Calculations on F on O's site in amorphous InGaZnO4 (cooled at 270 K/ps) (charge -1, as a fluoride ion, with two electrons trapped near it, with F bonded to Ga at 1.94 Å, In at 2.14 Å) with r2SCAN (remark: a learned potential made the glass; in a larger cell the conduction band may take its electrons) yield an ω_max of the defect (harmonic, host fixed) of 418 cm⁻¹ and a Bader effective charge of that F of -0.79 e.
Calculations on HfO2 in the polar orthorhombic Pca2_1 structure doped with Si at 3.12% of cation sites and containing uncompensated O vacancies at 1.56% of O sites (stress-free, one quasi-random Hf31SiO63 cell, uniform polarization reversal with the polar and spacer layers swapping roles) with r2SCAN (remark: not checked against measurements) yield a ΔE(reversed − initial), same dopant site occupancy of 26.2 meV per formula unit and a P_s = ΔP/2 along the c axis of 47.4 μC/cm2.
Calculations on H at an interstitial site (H(i)) in CuAl2 (copper dialuminide) (I4/mcm, #140) (most stable site, H next to 2 Al) with r2SCAN yield a d_min(H-Al) of 1.63 Å and a separation of the hydrogen atom from the closest ideal H-neighboring aluminum lattice site of 1.35 Å.
With rev-vdW-DF2//r2SCAN+rVV10, we obtain for AlCl3 on α-quartz SiO2(0001) with 9.7 geminal silanols per nm² (coverage 0.70 per nm², intact) (remark: the same calculation in r2SCAN+rVV10 missed its lab check; counts from the monomer, though the vapour can be largely dimers) an adsorption energy E_ads (negative = exothermic) of -1.45 eV.
With HSE06-D3(BJ)//r2SCAN+rVV10, we obtain for AsH3 adsorbed on clean Si0.5Ge0.5(100)-p(2×2) with buckled dimers (1.22 nm² cell) (remark: not checked against measurements; one random arrangement of the alloy) an energy of molecular adsorption, with negative values meaning bound of -1.15 eV.
Calculations on the reaction O-H* + Hf(MeCp)2Me2 → O-Hf(MeCp)Me2* + MeCpH (Hf(MeCp)2Me2 = dimethylbis(methylcyclopentadienyl)hafnium) at a full inhibitor layer of aniline (bound by aniline + OH* → C6H6N* + H2O; 4.2 per nm²), less one molecule per cell, on a-HfO2 with a surface OH coverage of 6.7 per nm² (1.19 nm² cell, gas at 10 Pa) with transition-state theory on r2SCAN+rVV10 (remark: not checked against measurements; a surface atom is drawn up, over an unknown barrier; an unconfirmed saddle; one patch of a glass that a learned potential made; with estimated vibrations) yield a log10(net TOF / s⁻¹) at 150 °C, without competing reactions of -29.7, a log10(net TOF / s⁻¹) at 250 °C, without competing reactions of -24.5 and a log10(net TOF / s⁻¹) at 350 °C, without competing reactions of -21.0.
Calculations on a Ge dangling bond back-bonded to three Ge atoms near the GeO2/Ge(001) interface (1.5 Å into the Ge from interface 2, total charge 0, reaction: Ge• + H2 → Ge-H + H) with HSE06 + transition-state theory with a kT/h prefactor (remark: one path at one site in one model; the released atom ends up bonded, not free; more than one step, with one saddle converged; not checked against measurements) yield a log10 of the forward rate constant (s⁻¹) from the ZPE-corrected barrier at 125 °C of -2.6 and a log10 of the forward rate constant (s⁻¹) from the ZPE-corrected barrier at 400 °C of 4.0.
Calculations on the reaction CH2CH* → CH2* + CH* on Rh(211) with rev-vdW-DF2 yield a length of the breaking C-C bond at the TS of 1.83 Å, an abs(ν_imag) at the TS, rigid slab of 381 cm⁻¹, a q_ads(TS), net Bader charge of -0.35 e and a zero-point energy correction to the forward activation energy of -0.10 eV.